1. (100)-oriented orthorhombic Rh₃In₅GaTe surface [Fmm2]: r2SCAN meta-GGA (remark: on (100), C next to Rh, O to In and Rh) energy of CO2's fragments side by side in r2SCAN 0.16 eV